C15H9BrN2O (P-1) by r2SCAN+rVV10 => electron mass (at 16° from [110]) 3.2 m_e, electron mass (at 17° from the normal to the ab plane) 7.9 m_e, electron mass (at 16° from [1−10]) 32 m_e
C$_7$H$_{20}$Cl$_3$CoN$_4$O$_5$ (Pc, no. 7) by r2SCAN+rVV10 => electron mass (at 5° from a) 4.4 m_e, electron mass (along b) 30 m_e, electron mass (at 5° from the normal to the ab plane) 39 m_e
InGaTeO6 (P-31c) by r2SCAN => electron mass (in the ab plane) 0.25 m_e, electron mass (along c) 0.27 m_e
Ba$_5$Al$_2$Se$_8$ (Cmce, no. 64) by r2SCAN+rVV10 => electron mass (along b) 0.63 m_e, electron mass (along c) 0.72 m_e, electron mass (along a) 4.5 m_e
NaBaNdGe$_3$O$_9$ (P2$_1$2$_1$2$_1$, no. 19) by r2SCAN => electron mass (along b) 0.44 m_e, electron mass (along a) 0.45 m_e, electron mass (along c) 0.48 m_e
Li$_2$HgPdF$_8$ (Cmmm, no. 65) by r2SCAN => electron mass (along c) 5.5 m_e
Mn$_4$OF$_8$ (Cc, no. 9) by r2SCAN+U => electron mass (along b) 3.3 m_e, electron mass (along [101]) 37 m_e
Sr$_9$Ni$_7$O$_{21}$ (P1, no. 1) by r2SCAN+U => electron mass (at 17° from [01−1]) 7.0 m_e, electron mass (at 22° from the normal to the ac plane) 14 m_e, electron mass (at 18° from a) 20 m_e
Cs$_2$Li$_2$TeSe (P4mm, no. 99) by r2SCAN+rVV10 => electron mass (in the ab plane) 0.48 m_e
LiCu$_2$SbS$_4$ (I-42m, no. 121) by r2SCAN => electron mass (in the ab plane) 0.22 m_e, electron mass (along c) 0.19 m_e
URuS3 (Pnma) by r2SCAN => electron mass (along c) 2.9 m_e, electron mass (along a) 5.1 m_e, electron mass (along b) 30 m_e
SrFeF6 (P-1) by r2SCAN+U => electron mass (at 9° from [110]) 1.3 m_e, electron mass (at 16° from [1−11]) 6.0 m_e, electron mass (at 7° from [1−1−1]) 24 m_e
Tl$_2$CaF$_8$ (C2/m, no. 12) by r2SCAN => electron mass (at 4° from [10−1]) 0.54 m_e, electron mass (along b) 0.59 m_e, electron mass (at 23° from the normal to the ab plane) 0.82 m_e
orthorhombic GdMn$_2$O$_5$ by r2SCAN+U => electron mass (along c) 1.8 m_e, electron mass (along a) 20 m_e, electron mass (along b) 24 m_e
SrY2IrO6 (P21/c) by r2SCAN => electron mass (along b) 15 m_e, electron mass (at 13° from the normal to the bc plane) 20 m_e
Na$_2$NpHfN$_4$ (P2/m, no. 10) by r2SCAN => electron mass (along b) 1.6 m_e, electron mass (at 7° from the normal to the bc plane) 6.2 m_e, electron mass (at 7° from c) 29 m_e
BaPdH$_2$Cl$_8$ (P-1, no. 2) by r2SCAN+rVV10 => electron mass (at 11° from b) 2.1 m_e, electron mass (at 29° from [1−11]) 14 m_e, electron mass (at 21° from [10−1]) 38 m_e
NaBaAs (P-62m, no. 189) by r2SCAN+rVV10 => electron mass (in the ab plane) 0.45 m_e, electron mass (along c) 0.24 m_e
C9H8BrIOSe (P21) by r2SCAN+rVV10 => electron mass (at 4° from a) 2.3 m_e, electron mass (at 4° from the normal to the ab plane) 5.7 m_e, electron mass (along b) 11 m_e
gadolinium digermanate (P-1, no. 2) by r2SCAN => electron mass (at 17° from [1−10]) 0.51 m_e, electron mass (at 12° from [011]) 0.55 m_e, electron mass (at 26° from [11−1]) 0.56 m_e
CaAg2P4O12 (P4/nbm) by r2SCAN => electron mass (in the ab plane) 0.52 m_e, electron mass (along c) 0.47 m_e
KFeCrF$_6$ (C2/c, no. 15) by r2SCAN+U => electron mass (along a) 18 m_e, electron mass (along b) 28 m_e
CdSn$_2$S$_3$ (Imm2, no. 44) by r2SCAN+rVV10 => electron mass (along b) 0.15 m_e, electron mass (along c) 0.47 m_e, electron mass (along a) 0.57 m_e
β-BaCu$_2$S$_2$ by r2SCAN => electron mass (in the ab plane) 0.23 m_e, electron mass (along c) 2.9 m_e
Cu(CO)(HSO4) (P2_1/c) by r2SCAN+rVV10 => electron mass (at 19° from the normal to the ab plane) 3.1 m_e, electron mass (at 19° from a) 4.8 m_e, electron mass (along b) 6.4 m_e
magnesium selenide (I4/m, no. 87) by r2SCAN+rVV10 => electron mass (in the ab plane) 0.28 m_e, electron mass (along c) 0.27 m_e
Cs$_2$TlVSe$_4$ (I-42m, no. 121) by r2SCAN+rVV10 => electron mass (in the ab plane) 1.9 m_e, electron mass (along c) 1.3 m_e
ZnGa2Te2Se2 (C2) by r2SCAN+rVV10 => electron mass (at 2° from a) 0.18 m_e, electron mass (along b) 0.23 m_e, electron mass (at 2° from the normal to the ab plane) 0.31 m_e
Cs2Rb2TeSe (P4mm) by r2SCAN+rVV10 => electron mass (in the ab plane) 0.35 m_e, electron mass (along c) 0.34 m_e
C$_6$H$_8$N$_2$O$_2$S$_2$ (P2$_1$/c, no. 14) by r2SCAN+rVV10 => electron mass (along a) 3.6 m_e, electron mass (along b) 3.6 m_e
CsNa2LiF4 (Cmcm) by r2SCAN => electron mass (along c) 0.50 m_e, electron mass (along a) 0.53 m_e, electron mass (along b) 0.61 m_e
Tl$_5$Br$_4$Cl (Immm, no. 71) by r2SCAN+rVV10 => electron mass (along a) 0.33 m_e, electron mass (along c) 0.34 m_e, electron mass (along b) 0.35 m_e